First-principles data

* amorphous indium zinc oxide with an atomic In:Zn ratio of 1:3, In atom (neighbours O at 2.08, 2.15, 2.24 and 2.31 Å; H at 1.76 Å; nearest metal Zn at 2.95 Å; 1.76 Å from the defect) at interstitial H (charge -1; as H on metal; nearest metals In at 1.8 Å, Zn at 2.5 Å, Zn at 2.6 Å, Zn at 2.7 Å and Zn at 3.2 Å): HSE06 ΔSCF on r2SCAN geometries (remark: not checked against measurements; a learned potential made the glass; usually not the lowest form at this charge; without the cell's charged background, about 0.2 eV higher per unit of positive charge) core-electron binding energy shift ΔCEBE of In 3d from the In mean in the defect-free film -0.31 eV